Simulation summary

cubic gallium arsenide (No. 216), antiphase boundary with (110) as its boundary plane, after lateral rigid-body translation from the ideal structure, 2% in-plane biaxial tensile strain
functional: DFT-r2SCAN
expansion normal to the fault plane: 0.045 angstrom